Simulation summary

According to PBEsol, the (001) surface of zirconium oxide sulfide (ZrOS) [P213] (film thickness 5.7 Å) has an E_vac − E_CBM of 3.21 eV.

At the r2SCAN+rVV10 level, TiGeSi2N4O2 [P1] (remark: doubtful: it includes the strain energy of another functional's geometry) shows an energy relative to the composition-weighted average of GeSiN2O and TiSiN2O in their Cc forms of 9.949 meV atom⁻¹.

According to PBEsol, ordered Ca2Si0.5Ge0.5 (101) [P4/mmm] (film thickness 12.3 Å) has a surface energy σ of 0.54 J/m2.

According to PBE, RuHf2NbO8 [Cmm2] has a length of lattice vector a of 6.796 Å, a b of 6.812 Å and a unit-cell parameter c of 6.278 Å.

In the lab, TiO2 (phase not stated) shows an electron affinity of 4 eV. According to PBEsol, brookite titanium(IV) oxide (010) [Pbca] (film thickness 13.8 Å) has an E_vac − E_CBM of 5.48 eV.

At the LDA level, a 2D form of TaHfSe4 [P2/m] (1L) (remark: doubtful: it includes the strain energy of another functional's geometry) shows an E_form of -0.98 eV atom⁻¹.

According to MACE-MPA-0 (machine-learned potential), the (111) surface of K2PtCl6-type rubidium hexachlorotellurate(IV) (film thickness 12.2 Å) has a surface energy σ of 0.06 J/m2.

According to r2SCAN, the (11-20) surface of magnesium silicon nitride (MgSiN2) [R3m] (film thickness 9.2 Å) has an ionisation energy of 4.85 eV.